DFT results

r2SCAN meta-GGA run on Ti4AgAl5 in #123 finished: atomic volume = 16 A^3/atom
mTASK run on WMoS3Se, sheet, -2% uniaxial strain in its plane, at right angles to a shortest lattice vector (remark: doubtful) finished: electron affinity χ = 3.8 eV
GLLB-SC run on orthorhombic perovskite SrZrO3 in #62, (100) plane strained biaxially by +3%, remaining dimensions unchanged finished: effective mass of electrons = 0.77 m_0
GGA-PBEsol run on Pd5Zn3 in #65, ε_biax = -3% in the (010) plane finished: atomic volume = 14 A^3/atom
r2SCAN meta-GGA run on ordered Sr2Ag2As0.5P0.5Bi in #156 finished: atomic volume = 27 A^3/atom
LAK run on CrOCl, two-dimensional (2D) nanosheet, in-plane uniaxial ε = +0.5%, ⊥ shortest lattice translation finished: maximum local spin moment = 2.911 μB
GGA-PBEsol run on Ta2Ni in #139, using the Ta2Pt cell parameters finished: computed band gap = 0.0 eV [lab value: unstrained Ta2Ni (C16, I4/mcm): band gap 0 eV (a metal, no gap)]
r2SCAN meta-GGA run on ordered Mo0.5W0.5Pt2Si3 in #6, ε_biax = -2% in the (001) plane finished: lattice constant a = 5.390 Å, b = 3.429 Å, lattice parameter c = 9.340 Å, density = 11.82 g/cc, mean nearest-neighbor separation = 2.424 Å, shortest Mo–X distance (X in the first shell) = 2.496 Å
rev-vdW-DF2 run on AsCl5 in P63/mmc finished: effective mass of electrons = 0.42 m_0
r2SCAN+rVV10 run on AuTlI4 in #12 finished: density = 6.379 g/cc, mean nearest-neighbor separation = 2.809 Å, lattice constant a = 8.116 Å, b = 13.94 Å, lattice parameter c = 4.428 Å, lattice parameter β (conventional cell) = 109.2 °
r2SCAN meta-GGA run on Mg4ZrAg5 in #123, (110) plane strained biaxially by +1%, remaining dimensions unchanged finished: density of electronic states g(E) within roughly 0.2 eV on either side of the Fermi level = 0.467 states/eV per atom, ΔE vs. the undeformed cell = 2.037 meV per atom, mean in-plane normal stress in the tension-positive convention = 1.740 GPa
GLLB-SC run on PbGa2Te4 in #66 finished: directional harmonic mean hole mass ⟨1/mh*⟩⁻¹ = 0.467 m_0
HSE06 hybrid DFT run on CdZn2BiSb in P-3m1, -1% biaxial strain in the (0001) plane finished: computed band gap = 0.0 eV
SevenNet-l3i5 (machine-learned potential) run on AgFe2SbTe4 in #121 (remark: not the ground state; doubtful: it relaxed to a cell whose proportions differ from the given one's by over 8%) finished: atomic volume = 28 A^3/atom
DFT-LDA run on Ti6NbWFe4 in #139 (remark: doubtful: it includes the strain energy of another functional's geometry) finished: formation enthalpy = -0.3 eV per atom
LDA+SOC run on CaAgBi in P63mc, at 2 GPa finished: atomic volume = 24 A^3/atom